Computed values

crystal & space group & system & functional & result \\
\hline
InP (indium phosphide) & F$\bar{4}$3m, #216 & silicon on the phosphorus site at the undissociated screw dislocation, Burgers vector 1/2⟨110⟩, line along ⟨110⟩, core structure: glide set, reconstructed with a double period, one defect per 16.7 Å of line & r²SCAN & d$_{min}$(Si–X) in bulk, X = any neighboring atom, charge state -1 2.53 Å; Löwdin atomic charge on Si in the bulk (q = -1) -0.29 e \\
GaP (gallium phosphide) & F$\bar{4}$3m, #216 & Si_Ga at the P core of the perfect 60° dislocation, Burgers vector 1/2⟨110⟩, line along ⟨110⟩, glide plane (111), core structure: glide set, with a 5/7 ring and a single period, one defect per 15.4 Å of line & r²SCAN & nearest-neighbor distance of Si at the dislocation core, charge state +1 2.22 Å; Löwdin Q(Si), core site, charge state +1 0.46 e; distance r from the core center, most stable site, charge state +1 2.9 Å; Voronoi excess volume, before segregation, of its most favourable core site at charge +1 -6.5 % \\